DFT results

| crystal | case | functional | remark | C_Q (e²qQ/h) of ¹⁷O [MHz] |
|---|---|---|---|---|
| amorphous InGaZnO_x (In/Ga/Zn molar ratio 5/1/3) | O atom (bonded to 2 In and 2 Zn; 3.48 Å from the defect) at interstitial H (charge -1; as a hydroxyl; nearest metals In at 2.4 Å, In at 2.6 Å, In at 2.6 Å, Ga at 2.7 Å and In at 3.0 Å) | LAK on r2SCAN geometries | such values missed their lab check; a learned potential made the glass; the structure isn't a minimum in HSE06; it may ionize in a larger cell; metals trap two of the electrons, and in HSE06 such forms are almost never as stable as charge +1 | 3.06 |